Calculated properties

DFT-r2SCAN predicts that triclinic Au₂HPS₄ (P1, triclinic) has a static k value of 5.
DFT-r2SCAN gives monoclinic MgCdZnTeSe₂ (C2, monoclinic) a static k value of 9.
DFT-r2SCAN predicts that SrPtTeO6 (P312) (-1.5% biaxial strain in the (0001) plane) has a static k value of 8.
DFT-r2SCAN predicts that orthorhombic Cu₂CdHfSe₂Te₂ (Fmm2, orthorhombic) (+1% equibiaxial strain in (001)) (remark: doubtful) has a static k value of 12.
DFT-PBEsol gives monoclinic Ca₆SeTeS₄ (C2, monoclinic) a static k value of 13.
DFT-r2SCAN predicts that monoclinic indium niobate (C2/m, monoclinic) has a static k value of 12.
r2SCAN+D3(BJ)-ATM predicts that trigonal Ag₂LiRhH₆ (P-3m1, trigonal) has a static k value of 11.
DFT-r2SCAN predicts that tetragonal YGa₃N₄ (I-42m, tetragonal) has a static k value of 12.
DFT-PBEsol gives cubic perovskite cesium magnesium chloride a static k value of 8.
DFT-PBEsol predicts that rhombohedral strontium plumbate (R-3, rhombohedral) (cell parameters taken from BaPbO₃) has a static k value of 17.
DFT-r2SCAN predicts that rhombohedral SrBi₂ZrO₆ (R3, rhombohedral) has a static k value of 32.
DFT-PBEsol gives orthorhombic Cd₂Zn₂STe₃ (Pmm2, orthorhombic) (remark: doubtful) a static k value of 12.
DFT (LDA) predicts that tetragonal Li₂InBr₃ (P-4m2, tetragonal) (at 4 gigapascals) has a static k value of 14.
DFT-PBEsol predicts that tetragonal digallium pentatelluride (I4/m, tetragonal) (under +2.4% shear between [001] and [110]) (remark: doubtful) has a static k value of 25.
DFT-r2SCAN predicts that cubic NaRa₂O₆I (Fm-3m, cubic) has a static k value of 12.
DFT-r2SCAN predicts that orthorhombic InGa₂P₃ (Cmc2₁, orthorhombic) (-1.2% equibiaxial strain in (100)) has a static k value of 11.